Calculated properties

DFT (r2SCAN) run on LaYInGa intermetallic in P4mm, #99 finished: interband ε2 (0.5 eV) = 14, interband ε2 (0.75 eV) = 31, interband ε2 (1 eV) = 49, interband ε2 (1.25 eV) = 42, interband ε2 (1.5 eV) = 32, interband ε2 (2 eV) = 26
DFT (r2SCAN) run on Fe2CoAl intermetallic in Immm, #71 finished: plasma frequency = 6.01 eV, rms Fermi velocity = 5.38 ×10⁵ m/s, resistivity times mean free path = 8.79 ×10⁻¹⁶ Ω m², lowest plasma frequency = 5.62 eV, highest plasma frequency = 6.34 eV, resistivity times mean free path along best axis = 7.20 ×10⁻¹⁶ Ω m²
DFT (r2SCAN) run on Ba3Pt8Zn in R3m finished: field gradient Vzz (Zn) = -3.69 ×10²¹ V/m², field gradient's asymmetry (Zn) = 0.00, quadrupole coupling size (Zn) = 10.9 MHz, highest NQR line (Zn) = 3.27 MHz
r2SCAN+rVV10 run on C10H8MnN14 in P-1, #2 finished: elastic constant (C44) = 4.7 GPa, elastic constant (C55) = 9.2 GPa, elastic constant (C66) = 3.4 GPa, elastic constant (C14) = -2.0 GPa, elastic constant (C15) = -1.1 GPa, elastic constant (C16) = 2.1 GPa